2-atom Ru cluster on the bare MgO(100) surface, no chemical reaction with the support / HSE06+D3(BJ)//r2SCAN+rVV10 (remark: the same calculation in r2SCAN+rVV10 missed its lab check) / energy of the heaped or upright form less the flat-lying form 1.16 eV
Zn_5 cluster on the clean α-Al₂O₃(0001) surface, no chemical reaction with the support / rev-vdW-DF2 (remark: the same calculation in r2SCAN+rVV10 missed its lab check; the flat form isn't level) / energy of the heaped or upright form less the flat-lying form -0.13 eV